CsCl-type ZrRu, -1.2% biaxial strain in the (001) plane; DFT-PBEsol; crystal density: 9.606 g/cc; mean nearest-neighbour distance: 2.785 angstrom; d_min(Ru–first shell): 2.785 angstrom; maximum distance from Ru to its first-shell neighbors: 2.785 angstrom; strain component in the direction normal to (001): 0.888 %
VSn3O8 in P2; DFT-PBEsol; crystal density: 6.495 g/cc; mean nearest-neighbour distance: 1.974 angstrom; lattice parameter along the a axis: 4.668 angstrom; b lattice parameter: 5.683 angstrom; length of lattice vector c: 5.158 angstrom; lattice parameter β (conventional cell): 91.07 deg